Relaxed structures from a DFT study of As on N's site at the threading edge (a-type) dislocation in AlN (P63mc)

They can include metastable forms and reference structures, such as a clean host or a free molecule. Learned potentials proposed many of the starting structures, and made any amorphous part.

The defect in the dipole's cell (Al340AsN339), relaxed in r2SCAN:
680
Lattice="26.4386 0 -0.0002 1.6211 26.9622 -0.0001 0 0 9.9566" pbc="T T T"
Al 4.452 16.868 0.003
Al 10.497 16.972 0.002
Al 20.933 19.047 0
Al 23.442 19.025 0.003
Al 20.385 21.893 0.012
Al 23.933 21.869 0.007
Al 7.373 22.333 0
N 8.983 9.045 1.821
N 22.188 16.235 1.84
N 7.463 16.925 1.761
N 5.831 19.666 1.763
N 9.032 19.711 1.763
N 18.92 0.215 1.898
N 22.182 0.189 1.897
N 15.63 0.35 1.899
N 25.47 0.271 1.897
N 2.362 0.421 1.897
N 12.309 0.544 1.899
N 5.695 0.585 1.898
N 9.001 0.647 1.901
N 20.567 2.84 1.894
N 0.637 2.941 1.896
N 17.326 2.911 1.896
N 23.804 2.852 1.894
N 3.955 3.098 1.897
N 14.039 3.063 1.898
N 7.323 3.294 1.901
N 10.682 3.275 1.901
N 19.007 5.528 1.892
N 22.188 5.494 1.89
N 25.379 5.534 1.892
N 15.804 5.638 1.897
N 2.165 5.651 1.897
N 12.529 5.838 1.905
N 5.462 5.86 1.905
N 8.986 6.233 1.931
N 20.659 8.194 1.882
N 23.725 8.194 1.882
N 17.614 8.288 1.883
N 26.778 8.289 1.883
N 3.335 8.469 1.879
N 14.627 8.464 1.88
N 6.207 8.748 1.856
N 11.754 8.729 1.857
N 22.192 10.888 1.873
N 19.21 10.957 1.875
N 25.175 10.953 1.874
N 1.68 11.14 1.877
N 16.272 11.142 1.877
N 4.584 11.371 1.87
N 13.37 11.373 1.873
N 7.485 11.607 1.857
N 10.48 11.604 1.856
N 20.716 13.61 1.864
N 23.663 13.605 1.863
N 17.808 13.818 1.874
N 26.576 13.808 1.873
N 3.048 14.041 1.877
N 14.9 14.044 1.876
N 5.979 14.224 1.872
N 11.974 14.241 1.872
N 8.981 14.292 1.871
N 19.332 16.474 1.867
N 25.046 16.456 1.865
N 1.506 16.705 1.877
N 16.435 16.719 1.878
N 4.46 16.894 1.893
N 13.49 16.897 1.878
N 10.484 16.992 1.892
N 20.901 19.136 1.854
N 23.471 19.121 1.853
N 18.078 19.378 1.874
N 26.283 19.356 1.873
N 2.813 19.529 1.882
N 15.115 19.546 1.88
N 12.077 19.652 1.884
N 23.92 21.84 1.904
N 20.405 21.86 1.905
N 17.045 22.093 1.898
N 27.298 22.056 1.895
N 4.129 22.224 1.893
N 7.374 22.3 1.907
N 10.596 22.333 1.892
N 13.799 22.254 1.892
N 22.166 24.481 1.902
N 25.483 24.55 1.901
N 18.851 24.594 1.902
N 2.381 24.727 1.895
N 15.528 24.796 1.898
N 5.701 24.874 1.896
N 12.248 24.938 1.895
N 8.979 24.956 1.896
Al 7.443 18.772 2.058
Al 22.179 20.667 2.371
Al 25.702 21.087 2.448
Al 18.934 2.021 2.474
Al 22.185 1.993 2.474
Al 25.453 2.07 2.475
Al 2.324 2.216 2.476
Al 15.657 2.154 2.475
Al 5.666 2.389 2.475
Al 12.333 2.352 2.476
Al 9 2.464 2.475
Al 20.589 4.637 2.476
Al 23.79 4.648 2.476
Al 0.576 4.734 2.478
Al 17.382 4.708 2.477
Al 3.851 4.887 2.48
Al 14.133 4.857 2.48
Al 7.221 5.089 2.497
Al 10.788 5.067 2.502
Al 19.106 7.323 2.48
Al 22.191 7.287 2.479
Al 25.282 7.329 2.48
Al 1.907 7.443 2.482
Al 16.053 7.433 2.482
Al 4.901 7.625 2.484
Al 13.065 7.609 2.484
Al 7.721 7.926 2.492
Al 10.234 7.908 2.489
Al 20.682 9.983 2.478
Al 23.702 9.983 2.478
Al 17.686 10.082 2.479
Al 26.702 10.083 2.479
Al 3.212 10.266 2.477
Al 14.743 10.265 2.478
Al 6.113 10.521 2.473
Al 11.846 10.508 2.473
Al 8.982 10.745 2.471
Al 19.21 12.739 2.476
Al 22.189 12.663 2.474
Al 25.171 12.735 2.476
Al 1.66 12.937 2.476
Al 16.287 12.94 2.476
Al 4.569 13.159 2.472
Al 13.378 13.165 2.476
Al 7.495 13.357 2.476
Al 10.467 13.356 2.474
Al 20.702 15.372 2.472
Al 23.67 15.366 2.472
Al 17.813 15.61 2.474
Al 26.567 15.598 2.474
Al 3.036 15.836 2.482
Al 14.909 15.839 2.476
Al 5.994 16.009 2.465
Al 11.966 16.019 2.483
Al 8.965 16.073 2.466
Al 22.181 17.965 2.453
Al 24.947 18.237 2.466
Al 19.418 18.261 2.467
Al 1.384 18.5 2.473
Al 16.543 18.515 2.476
Al 4.387 18.694 2.467
Al 13.566 18.685 2.474
Al 10.512 18.789 2.466
Al 18.636 21.115 2.45
Al 2.551 21.302 2.464
Al 15.368 21.322 2.467
Al 5.771 21.415 2.46
Al 12.174 21.438 2.47
Al 8.996 21.461 2.463
Al 23.836 23.642 2.463
Al 20.49 23.661 2.464
Al 27.195 23.84 2.469
Al 17.142 23.883 2.47
Al 4.072 24.01 2.47
Al 13.856 24.045 2.471
Al 7.356 24.096 2.479
Al 10.61 24.125 2.471
Al 22.167 26.3 2.471
Al 18.874 26.405 2.471
Al 25.46 26.357 2.471
Al 2.346 26.518 2.473
Al 15.555 26.598 2.472
Al 5.679 26.67 2.473
Al 12.259 26.739 2.473
Al 8.978 26.759 2.474
N 7.691 7.829 4.343
N 10.267 7.817 4.343
N 8.984 10.707 4.33
N 10.479 13.309 4.349
N 20.689 15.341 4.347
N 23.678 15.336 4.346
N 22.175 17.904 4.31
N 19.416 18.224 4.345
N 24.938 18.199 4.343
As 7.443 18.778 4.324
N 18.933 2.041 4.385
N 22.186 2.014 4.384
N 25.453 2.098 4.383
N 2.325 2.247 4.386
N 15.655 2.178 4.387
N 5.67 2.419 4.391
N 12.329 2.381 4.391
N 8.999 2.49 4.391
N 20.59 4.649 4.38
N 17.386 4.721 4.382
N 23.789 4.663 4.379
N 0.572 4.752 4.381
N 3.845 4.908 4.386
N 14.138 4.876 4.387
N 7.233 5.119 4.394
N 10.768 5.102 4.394
N 19.111 7.32 4.371
N 22.191 7.288 4.371
N 25.277 7.328 4.371
N 1.891 7.433 4.369
N 16.068 7.422 4.37
N 4.868 7.598 4.363
N 13.098 7.581 4.364
N 20.679 9.973 4.365
N 23.703 9.973 4.365
N 17.681 10.065 4.366
N 26.706 10.067 4.366
N 3.212 10.24 4.365
N 14.74 10.242 4.366
N 6.115 10.485 4.354
N 11.848 10.472 4.355
N 22.188 12.647 4.358
N 19.197 12.717 4.36
N 25.181 12.714 4.36
N 1.67 12.914 4.365
N 16.275 12.917 4.365
N 4.564 13.113 4.358
N 13.37 13.14 4.364
N 7.503 13.318 4.355
N 17.802 15.585 4.361
N 26.573 15.573 4.36
N 3.037 15.817 4.369
N 14.904 15.817 4.367
N 5.954 15.91 4.36
N 9.013 15.977 4.36
N 11.966 16.003 4.367
N 1.34 18.479 4.364
N 16.56 18.496 4.368
N 4.285 18.689 4.372
N 13.604 18.672 4.368
N 10.612 18.788 4.371
N 22.174 20.722 4.421
N 18.649 21.121 4.394
N 25.68 21.097 4.394
N 2.522 21.323 4.386
N 15.384 21.331 4.386
N 5.709 21.514 4.381
N 12.194 21.457 4.383
N 9.051 21.56 4.38
N 20.488 23.687 4.39
N 23.834 23.667 4.39
N 17.142 23.907 4.388
N 27.189 23.871 4.386
N 4.055 24.067 4.381
N 7.357 24.124 4.386
N 13.859 24.07 4.385
N 10.625 24.176 4.379
N 22.166 26.321 4.389
N 18.87 26.429 4.389
N 25.46 26.384 4.387
N 2.343 26.56 4.385
N 15.552 26.627 4.388
N 5.682 26.704 4.387
N 8.979 26.788 4.387
N 12.26 26.773 4.386
Al 12.542 5.844 4.94
Al 5.447 5.867 4.939
Al 8.983 6.287 4.861
Al 8.983 8.981 4.943
Al 18.917 0.239 4.962
Al 22.183 0.214 4.963
Al 25.471 0.305 4.962
Al 15.626 0.377 4.962
Al 2.363 0.454 4.962
Al 5.696 0.612 4.961
Al 12.307 0.574 4.961
Al 9.001 0.671 4.959
Al 17.326 2.931 4.962
Al 20.567 2.859 4.962
Al 23.804 2.875 4.962
Al 0.636 2.967 4.961
Al 3.954 3.125 4.959
Al 14.039 3.088 4.959
Al 7.322 3.32 4.953
Al 10.681 3.303 4.953
Al 19.011 5.537 4.961
Al 22.188 5.505 4.962
Al 25.374 5.546 4.96
Al 15.815 5.647 4.957
Al 2.154 5.662 4.956
Al 20.659 8.192 4.965
Al 23.724 8.192 4.964
Al 17.618 8.28 4.965
Al 26.774 8.283 4.964
Al 14.634 8.446 4.965
Al 3.326 8.45 4.965
Al 6.211 8.707 4.956
Al 11.752 8.69 4.956
Al 19.203 10.942 4.966
Al 22.191 10.877 4.966
Al 25.181 10.94 4.966
Al 1.687 11.12 4.964
Al 16.264 11.122 4.965
Al 4.59 11.335 4.964
Al 13.361 11.347 4.963
Al 7.496 11.562 4.964
Al 10.476 11.559 4.963
Al 20.708 13.589 4.966
Al 23.669 13.585 4.966
Al 17.796 13.795 4.964
Al 26.585 13.786 4.964
Al 3.057 14.016 4.963
Al 14.889 14.02 4.965
Al 5.97 14.15 4.963
Al 9.006 14.22 4.961
Al 11.966 14.216 4.963
Al 22.185 16.205 4.96
Al 19.328 16.445 4.962
Al 25.045 16.426 4.962
Al 1.502 16.685 4.966
Al 16.433 16.697 4.966
Al 4.465 16.88 4.955
Al 13.491 16.88 4.967
Al 10.482 16.982 4.955
Al 20.93 19.047 4.979
Al 23.433 19.026 4.982
Al 26.23 19.33 4.974
Al 18.114 19.351 4.974
Al 2.734 19.523 4.968
Al 15.148 19.535 4.972
Al 12.146 19.654 4.966
Al 20.386 21.893 4.99
Al 23.929 21.87 4.986
Al 17.052 22.111 4.969
Al 27.282 22.082 4.97
Al 4.087 22.289 4.963
Al 7.374 22.315 4.954
Al 13.814 22.273 4.968
Al 10.635 22.398 4.962
Al 22.164 24.504 4.964
Al 18.845 24.62 4.965
Al 25.484 24.58 4.965
Al 2.372 24.771 4.965
Al 15.528 24.823 4.964
Al 5.7 24.903 4.962
Al 8.982 24.982 4.962
Al 12.257 24.973 4.964
Al 7.468 16.678 5.082
Al 5.612 19.784 5.087
Al 9.245 19.838 5.085
N 6.207 8.747 6.834
N 11.754 8.728 6.836
N 8.983 9.044 6.799
N 7.485 11.604 6.837
N 10.481 11.601 6.837
N 20.716 13.61 6.842
N 23.663 13.605 6.842
N 5.976 14.213 6.847
N 11.974 14.237 6.85
N 8.985 14.281 6.844
N 22.187 16.235 6.819
N 19.332 16.474 6.845
N 25.044 16.456 6.843
N 4.454 16.886 6.845
N 10.492 16.985 6.845
N 20.9 19.136 6.833
N 23.47 19.122 6.833
N 18.92 0.215 6.876
N 22.182 0.189 6.876
N 15.63 0.35 6.877
N 25.47 0.272 6.876
N 2.361 0.422 6.875
N 12.309 0.545 6.878
N 5.695 0.585 6.877
N 9.001 0.648 6.879
N 20.567 2.84 6.872
N 0.636 2.941 6.874
N 17.326 2.911 6.874
N 23.803 2.853 6.872
N 3.955 3.098 6.876
N 14.039 3.063 6.877
N 7.323 3.294 6.879
N 10.683 3.275 6.88
N 19.007 5.528 6.87
N 22.188 5.494 6.868
N 25.379 5.534 6.87
N 15.804 5.638 6.875
N 2.165 5.651 6.875
N 12.529 5.838 6.883
N 5.462 5.86 6.884
N 8.987 6.232 6.91
N 20.659 8.194 6.86
N 23.725 8.194 6.86
N 17.614 8.288 6.861
N 26.778 8.289 6.861
N 3.334 8.468 6.858
N 14.627 8.463 6.859
N 22.191 10.887 6.851
N 19.21 10.957 6.853
N 25.175 10.953 6.853
N 1.68 11.139 6.855
N 16.272 11.142 6.856
N 4.584 11.368 6.85
N 13.37 11.372 6.85
N 17.808 13.818 6.853
N 26.575 13.808 6.852
N 3.048 14.037 6.854
N 14.901 14.044 6.855
N 1.501 16.708 6.856
N 16.437 16.72 6.856
N 7.463 16.915 6.938
N 13.495 16.899 6.857
N 18.079 19.378 6.854
N 26.279 19.357 6.852
N 2.802 19.529 6.855
N 15.119 19.547 6.86
N 5.825 19.669 6.948
N 9.039 19.715 6.948
N 12.088 19.653 6.858
N 23.92 21.841 6.884
N 20.405 21.86 6.883
N 17.046 22.093 6.876
N 27.297 22.056 6.877
N 4.123 22.231 6.868
N 7.374 22.31 6.86
N 10.602 22.341 6.866
N 13.801 22.255 6.873
N 22.166 24.481 6.88
N 18.851 24.594 6.88
N 25.482 24.55 6.879
N 2.378 24.729 6.875
N 15.528 24.797 6.876
N 5.698 24.875 6.874
N 12.25 24.94 6.875
N 8.982 24.958 6.874
Al 22.18 17.965 7.431
Al 24.945 18.237 7.445
Al 19.419 18.26 7.446
Al 7.443 18.771 7.383
Al 22.179 20.667 7.351
Al 18.636 21.115 7.43
Al 25.701 21.088 7.429
Al 2.551 21.303 7.447
Al 15.369 21.323 7.448
Al 23.835 23.642 7.442
Al 20.49 23.661 7.442
Al 27.194 23.841 7.449
Al 17.142 23.883 7.449
Al 7.356 24.103 7.447
Al 22.167 26.3 7.449
Al 18.934 2.021 7.453
Al 22.185 1.994 7.453
Al 25.453 2.07 7.454
Al 2.324 2.216 7.454
Al 15.657 2.154 7.453
Al 5.666 2.389 7.454
Al 12.334 2.352 7.455
Al 9 2.464 7.454
Al 20.589 4.637 7.455
Al 23.79 4.648 7.455
Al 0.576 4.734 7.456
Al 17.382 4.708 7.455
Al 3.851 4.887 7.458
Al 14.133 4.857 7.458
Al 7.221 5.088 7.476
Al 10.788 5.067 7.48
Al 19.106 7.323 7.458
Al 22.191 7.287 7.457
Al 25.282 7.329 7.458
Al 1.907 7.442 7.461
Al 16.053 7.433 7.46
Al 4.901 7.625 7.463
Al 13.066 7.609 7.463
Al 7.721 7.926 7.471
Al 10.234 7.908 7.469
Al 20.682 9.983 7.456
Al 23.701 9.983 7.456
Al 17.686 10.082 7.457
Al 26.702 10.082 7.457
Al 3.211 10.265 7.457
Al 14.743 10.264 7.456
Al 6.113 10.519 7.454
Al 11.847 10.507 7.453
Al 8.982 10.742 7.452
Al 19.21 12.739 7.454
Al 22.189 12.663 7.453
Al 25.171 12.735 7.454
Al 1.659 12.936 7.454
Al 16.287 12.94 7.454
Al 4.566 13.154 7.457
Al 13.38 13.163 7.453
Al 7.496 13.355 7.457
Al 10.47 13.351 7.458
Al 20.701 15.372 7.45
Al 23.669 15.366 7.45
Al 17.813 15.61 7.452
Al 26.564 15.598 7.452
Al 3.029 15.833 7.45
Al 14.912 15.839 7.454
Al 5.95 15.981 7.473
Al 9.011 16.046 7.472
Al 11.973 16.016 7.452
Al 1.377 18.5 7.457
Al 16.545 18.515 7.456
Al 4.343 18.661 7.469
Al 13.573 18.685 7.458
Al 10.557 18.758 7.469
Al 12.174 21.439 7.452
Al 5.772 21.469 7.467
Al 8.992 21.515 7.468
Al 4.068 24.015 7.453
Al 13.857 24.046 7.452
Al 10.613 24.13 7.455
Al 18.874 26.405 7.45
Al 25.46 26.357 7.45
Al 2.345 26.52 7.453
Al 15.556 26.598 7.452
Al 5.678 26.672 7.451
Al 12.259 26.741 7.453
Al 8.979 26.76 7.451
N 19.111 7.32 9.349
N 22.191 7.288 9.349
N 25.277 7.328 9.349
N 1.892 7.435 9.348
N 16.067 7.422 9.348
N 4.869 7.601 9.342
N 13.096 7.583 9.343
N 7.69 7.834 9.322
N 10.265 7.821 9.322
N 20.679 9.973 9.343
N 23.703 9.974 9.343
N 17.68 10.065 9.344
N 26.707 10.068 9.344
N 3.216 10.246 9.344
N 14.737 10.242 9.345
N 6.117 10.494 9.333
N 11.842 10.479 9.334
N 8.98 10.716 9.309
N 22.188 12.647 9.336
N 19.196 12.718 9.338
N 25.183 12.714 9.338
N 1.674 12.914 9.343
N 16.273 12.917 9.344
N 4.581 13.137 9.343
N 13.366 13.14 9.342
N 7.503 13.343 9.332
N 10.459 13.336 9.333
N 20.689 15.342 9.325
N 23.68 15.336 9.324
N 17.801 15.586 9.339
N 26.575 15.573 9.338
N 3.038 15.813 9.345
N 14.902 15.819 9.345
N 5.958 15.976 9.338
N 9.009 16.044 9.336
N 11.966 16.001 9.343
N 22.18 17.905 9.288
N 19.415 18.225 9.325
N 24.952 18.199 9.322
N 1.375 18.484 9.348
N 16.549 18.497 9.348
N 4.348 18.652 9.344
N 7.442 18.769 9.336
N 10.549 18.752 9.343
N 18.933 2.04 9.363
N 22.187 2.013 9.362
N 25.455 2.094 9.362
N 2.325 2.246 9.364
N 15.654 2.177 9.365
N 5.67 2.419 9.369
N 12.327 2.378 9.37
N 8.999 2.489 9.37
N 20.591 4.649 9.358
N 17.386 4.721 9.36
N 23.79 4.662 9.358
N 0.572 4.752 9.359
N 3.846 4.909 9.364
N 14.137 4.875 9.365
N 7.233 5.12 9.372
N 10.769 5.103 9.372
N 13.57 18.676 9.352
N 22.175 20.722 9.399
N 18.646 21.121 9.373
N 25.689 21.095 9.373
N 2.547 21.311 9.365
N 15.375 21.329 9.365
N 12.171 21.443 9.36
N 5.775 21.476 9.354
N 8.985 21.52 9.352
N 20.488 23.687 9.369
N 23.836 23.666 9.368
N 17.139 23.906 9.366
N 27.196 23.865 9.365
N 4.073 24.036 9.365
N 7.357 24.126 9.362
N 10.609 24.144 9.363
N 13.853 24.063 9.364
N 22.167 26.32 9.367
N 18.87 26.428 9.367
N 25.463 26.381 9.366
N 2.35 26.549 9.364
N 15.549 26.624 9.367
N 5.681 26.702 9.365
N 8.98 26.785 9.365
N 12.255 26.763 9.366
Al 8.982 6.291 9.841
Al 5.839 19.658 9.849
Al 9.019 19.704 9.848
Al 18.917 0.238 9.941
Al 22.184 0.212 9.941
Al 25.475 0.3 9.941
Al 15.624 0.375 9.94
Al 2.364 0.454 9.941
Al 5.696 0.612 9.939
Al 12.304 0.569 9.939
Al 9 0.67 9.939
Al 17.325 2.93 9.94
Al 20.568 2.858 9.941
Al 23.805 2.873 9.94
Al 0.636 2.967 9.939
Al 3.954 3.126 9.937
Al 14.038 3.086 9.938
Al 7.323 3.321 9.931
Al 10.681 3.304 9.932
Al 19.011 5.537 9.939
Al 22.188 5.504 9.94
Al 25.375 5.546 9.939
Al 15.814 5.647 9.935
Al 2.154 5.663 9.934
Al 12.541 5.845 9.919
Al 5.447 5.869 9.917
Al 20.659 8.192 9.943
Al 23.724 8.192 9.942
Al 17.617 8.28 9.943
Al 26.775 8.283 9.943
Al 14.633 8.447 9.943
Al 3.327 8.454 9.943
Al 6.211 8.713 9.935
Al 11.751 8.694 9.935
Al 8.982 8.988 9.921
Al 19.203 10.942 9.945
Al 22.191 10.877 9.944
Al 25.182 10.94 9.944
Al 1.689 11.121 9.943
Al 16.262 11.122 9.943
Al 4.595 11.348 9.942
Al 13.359 11.348 9.942
Al 7.495 11.581 9.94
Al 10.469 11.575 9.94
Al 20.708 13.59 9.944
Al 23.67 13.585 9.944
Al 17.795 13.795 9.942
Al 26.588 13.786 9.942
Al 3.06 14.017 9.944
Al 14.886 14.02 9.943
Al 5.989 14.203 9.949
Al 11.963 14.218 9.944
Al 8.984 14.275 9.948
Al 22.186 16.205 9.939
Al 19.328 16.445 9.941
Al 25.048 16.426 9.941
Al 1.505 16.684 9.945
Al 16.432 16.697 9.945
Al 7.465 16.929 9.852
Al 13.489 16.88 9.947
Al 17.047 22.11 9.947
Al 27.297 22.075 9.947
Al 10.594 22.348 9.949
Al 13.799 22.264 9.944
Al 22.165 24.503 9.943
Al 18.844 24.619 9.943
Al 25.488 24.576 9.943
Al 2.384 24.756 9.944
Al 15.523 24.819 9.943
Al 5.702 24.903 9.943
Al 8.98 24.981 9.942
Al 12.245 24.957 9.942
Al 26.25 19.329 9.952
Al 18.109 19.35 9.952
Al 2.797 19.516 9.956
Al 15.129 19.534 9.95
Al 12.083 19.645 9.953
Al 4.129 22.244 9.95
